{"formula": "Mn₂NiO₈", "sg": "P3̄", "case": "up-up-down spin configuration", "xc": "mTASK", "maximum atom-resolved spin moment [Bohr magnetons]": 1.511}
{"formula": "ScMn₂Ga₅", "sg": "I4/mmm", "case": "spin-unpolarized", "xc": "GGA-PBEsol", "mean atomic volume [Å3/atom]": 14.5}
{"formula": "CsKCu₂C₄", "sg": "P4/mmm", "xc": "GGA-PBEsol", "50th-percentile optical transition energy [eV]": 4.178}
{"formula": "BaFePdP₂", "sg": "F222", "xc": "MACE-MPA-0 (machine-learned potential)", "bulk modulus B_0 [GPa]": 71}